Computed values

| Crystal | Space group | Method | Span between the two doping limits [eV] |
|---|---|---|---|
| orthorhombic RbGe₃As₃ | #62 | derived from HSE06, and from the study of doping limits (r2SCAN, against HSE06's band edges) | 0.47 |
| CuAu-ordered In₀.₅Al₀.₅As | #115 | derived from HSE06, and from the study of doping limits (r2SCAN+rVV10, against HSE06's band edges) | 2.31 |
| ordoñezite (zinc antimonate) | - | derived from HSE06, and from the study of doping limits (r2SCAN, against HSE06's band edges) | 2.73 |
| monoclinic ZrSi₂O₆ | #15 | derived from HSE06, and from the study of doping limits (r2SCAN, against HSE06's band edges) | 5.45 |
| monoclinic GaAl₂As₃ | #9 | derived from HSE06, and from the study of doping limits (r2SCAN, against HSE06's band edges) | 2.66 |
| cubic ordered In₀.₇₅Al₀.₂₅As | #215 | derived from HSE06, and from the study of doping limits (r2SCAN+rVV10, against HSE06's band edges) | 2.17 |
| Cd4GeSe6 | Cc | derived from HSE06, and from the study of doping limits (r2SCAN+rVV10, against HSE06's band edges) | 1.49 |
| tetragonal RhTaO₄ | #109 | derived from HSE06, and from the study of doping limits (r2SCAN, against HSE06's band edges) | 0.94 |
| chalcopyrite BeSnP₂ | - | derived from HSE06, and from the study of doping limits (r2SCAN, against HSE06's band edges) | 1.74 |
| orthorhombic cadmium germanium nitride | #33 | derived from HSE06, and from the study of doping limits (r2SCAN, against HSE06's band edges) | 1.98 |
| orthorhombic lanthanum lutetium oxide | - | derived from HSE06, and from the study of doping limits (r2SCAN, against HSE06's band edges) | 4.62 |
| monoclinic AgZnInTe₃ | #8 | derived from HSE06, and from the study of doping limits (r2SCAN, against HSE06's band edges) | 0.86 |
| monoclinic CuAlSeS | #9 | derived from HSE06, and from the study of doping limits (r2SCAN, against HSE06's band edges) | 1.57 |
| chalcopyrite copper gallium telluride | - | derived from HSE06, and from the study of doping limits (r2SCAN, against HSE06's band edges) | 1.09 |
| cubic Ca₃SbN | #221 | derived from HSE06, and from the study of doping limits (r2SCAN, against HSE06's band edges) | 2.44 |
| wurtzite aluminum nitride | - | derived from HSE06, and from the study of doping limits (r2SCAN, against HSE06's band edges) | 5.60 |